Computed values

MoCu5 (R-3c)
functional: r2SCAN meta-GGA
mean density of states in a window of roughly ±0.4 eV centred on E_F: 0.738 states/eV per atom

orthorhombic ordered W0.25Mo1.75N (Pmm2, no. 25), neutral W-on-Mo antisite (site 7 of 7), 24-atom simulation cell, with respect to the elemental phases
functional: SevenNet-l3i5 (machine-learned potential)
formation enthalpy: 0.33 eV

tetragonal Pt9NiSi5 (I-4m2, no. 119), neutral Si monovacancy (site 1 of 3), 30-atom simulation cell, with respect to the elemental phases
functional: HSE06 hybrid DFT
remark: doubtful: it includes the strain energy of another functional's geometry
formation enthalpy: 2.49 eV

InAl4PSb4 (I-4), (100) surface, 4.8 Å film
functional: r2SCAN meta-GGA
specific surface energy: 0.98 J/m²

triclinic Cd6SnSi5P9As3 (P1, no. 1), close dopant pair
functional: SOGGA11
remark: doubtful: it includes the strain energy of another functional's geometry
defect–defect interaction energy (negative if attractive): 0.030 eV

orthorhombic Sc4SnS3 (Cmmm, no. 65)
functional: r2SCAN meta-GGA
mean density of states in a window of roughly ±0.4 eV centred on E_F: 0.440 states/eV per atom

RuN2 (Pnnm), (100) surface, 6.1 Å film
functional: HSEsol+SOC
mean density of states in a window of roughly ±0.2 eV centred on E_F: 0.422 states/eV per atom

TiAu9 (C2/m)
functional: GGA-PBEsol
mean density of states in a window of roughly ±0.4 eV centred on E_F: 0.457 states/eV per atom